{"compound": "the gas-phase dissociation Mg(NH2)(NHtBu)⁻ → Mg(NH2)⁻ + NHtBu", "method": "ωB97M-V//ωB97X-D3(BJ)", "remark": "not checked against measurements", "ΔE_diss(0 K) [eV]": 2.45}
{"compound": "gas-phase dissociation Ti(NMe2)3(SMe)⁻ → Ti(NMe2)2(SMe) + NMe2⁻", "method": "ωB97M-V//ωB97X-D3(BJ)", "remark": "not checked against measurements", "ΔE_diss(0 K) [eV]": 3.71}
{"compound": "the gas-phase dissociation CoCl2(thf)⁺ → CoCl2⁺ + THF", "system": "thf: tetrahydrofuran", "method": "ωB97M-V//ωB97X-D3(BJ)", "remark": "not checked against measurements", "ΔE_diss(0 K) [eV]": 2.83}